Simulation summary

K2Ti(OH)6 (R-3) by DFT (r2SCAN) (remark: without LO-TO splitting) → highest-frequency Γ mode without LO–TO splitting 3502 cm^-1
Mg6RhCd2 (P-62m) by DFT-PBEsol → net magnetic moment μ 0.00 μ_B/atom
Sc2Mo3Sn4 (Immm) by DFT (r2SCAN) → ρ_calc 7.44 g/cm3, energy relative to competing phases 165 meV/atom, cohesive energy per atom 4.37 eV per atom, DOS at the Fermi level 0.75 per eV per atom
ZrSn2S6 (C2/m) by DFT (r2SCAN) → static dielectric constant ε_0 23.4